Computed values

Br3 Cs1 V1 in P6₃/mmc by DFT (PBEsol) (remark: not the ground state) => maximum spin magnetic moment on a single atom 2.472 μB [experiment: ordered moment 1.87 μB (CsNiCl3 type, for V, neutron diffraction)]
In3GaTe4 in I422 by MACE-MPA-0 (machine-learned potential) => mean atomic volume 32.5 A^3/atom
ScNbB2 in Pmn21, N substituting for B (site 1 of 2), 1 in 16 by DFT (r2SCAN) => density of electronic states g(E) within roughly 0.4 eV on either side of the Fermi level 0.460 states/eV per atom
monoclinic HfO₂(010) surface, slab thickness = 7.8 Å by HSE03 => CBM depth below vacuum 1.81 eV [experiment: HfO2 (phase not stated): electron affinity 2.7 eV]
MoSi2-type Ti₂Zn, Cu_{Zn}, substitution level 1/9 by LAK (remark: doubtful: it includes the strain energy of another functional's geometry) => substitutional energy 0.30 eV
Al1 K1 Mo2 O8 in P3̄m1, neutral V_{Mo}, calculated in a cell of 36 atoms by vdW-DF-cx => net magnetic moment of the simulation cell (spin only) 0.000 μB, maximum spin magnetic moment on a single atom 0.881 μB
Ni3Al4 in R-3m, Au substituting for Ni (next to 3 Al and 9 Ni), 8.33% Au by PW91 => density of electronic states g(E) within roughly 0.4 eV on either side of the Fermi level 0.583 states/eV per atom
Li2 Nb1 O6 Ta1 in R3, W_{Nb}, substitution level 1/4 by hybrid DFT (HSE06) => computed maximum bandgap in the neighbourhood of the Fermi energy 4.084 eV, computed E_LUMO − E_HOMO 0.000 eV
hexagonal close-packed Ti(0001) surface, slab thickness = 11.6 Å by LDA (VWN) => density of electronic states g(E) within roughly 0.2 eV on either side of the Fermi level 1.521 states/eV per atom
Ge2 Si1 in I4̄m2, Sb_{Ge} (next to 4 Si), 5% Sb doping by DFT (r2SCAN) => unit-cell edge length a 3.975 Å, cell length c 16.85 Å, doped-site bond distance d_avg, averaged over the 4 nearest neighbours 2.594 Å, change in average atomic volume 1.841 %
Ni2 P1 S6 Sb1 in P31m, neutral V_{Ni}, calculated in a cell of 30 atoms by rev-vdW-DF2 (remark: doubtful) => net magnetic moment of the simulation cell (spin only) 0.476 μB, maximum spin magnetic moment on a single atom 0.078 μB
In2 S1 Se1 in P3m1, nanosheet, 4 monolayers by PBE+D3(BJ) (remark: doubtful) => E_vac − E_VBM 5.92 eV
Ge1 O4 Sn1 in P4̄2₁m by PBE+D3(BJ) => computed band-gap energy 0.77 eV
Al1 Bi1 W1(100) surface in I4mm, slab thickness = 5.3 Å by DFT (PBE) => density of electronic states g(E) within roughly 0.2 eV on either side of the Fermi level 0.700 states/eV per atom
Se in C2 by MACE-MPA-0+D3(BJ) (machine-learned potential) (remark: doubtful: it relaxed to a cell whose proportions differ from the given one's by over 8%) => B0 21 GPa [experiment: Se (phase not stated): bulk modulus 9.1 GPa (measurement temperature between 1 and 300 K)]
Mg1 Na2 Sn1 in P6₃/mmc, neutral V_{Na}, biaxially strained by +1.5% in the (0001) plane, supercell of 32 atoms, pure-element chemical potentials by DFT (PBEsol) (remark: doubtful) => E_form 0.83 eV
Mg2 N6 Si3 Zn1 in Cm by rev-vdW-DF2 (remark: doubtful) => mh* (harmonic average over directions) 0.798 m₀
chalcopyrite CuAlSe2 in I-42d, (110) surface, 8.0 Å film by r²SCAN+D3(BJ)-ATM => specific surface energy 0.60 J m-2
Br1 Fe1 Mn1 P1 in Pmm2 by rVV10 => wavenumber of the lowest-lying optical phonon at the Brillouin zone centre (negative if imaginary) 94.88 cm-1
Al2 Cd1 Sb4 Sn1 in Cm by PET-MAD-S 1.6 (machine-learned potential) => Hill shear modulus 21.49 GPa, Hill Young's modulus EH 55.74 GPa, Poisson's ratio (Voigt–Reuss–Hill average) 0.297, longitudinal wave velocity of the polycrystalline aggregate 3.854 km/s, transverse acoustic velocity vT in polycrystalline form 2.072 km/s, Debye temperature from elastic wave velocities 216.9 K
AuGa2 in Fm-3m, (111) surface, 10.5 Å film by PBEsol+D3 => density of electronic states g(E) within roughly 0.2 eV on either side of the Fermi level 0.438 states/eV per atom
C3 Ca1 Cd2 N6 in C2/m, O_{N} (site 1 of 2), 5.56% O doping by DFT (PBEsol) => computed maximum bandgap in the neighbourhood of the Fermi energy 2.357 eV, computed E_LUMO − E_HOMO 0.000 eV
Sn1 Ti2 Zn1(110) surface in Pmmm, slab thickness = 7.1 Å by DFT (PBEsol) => workfunction 4.23 eV
Nb1 O4 Ti1 in Cmmm by SevenNet-0 (machine-learned potential) => formation energy from the elements -2.76 eV atom⁻¹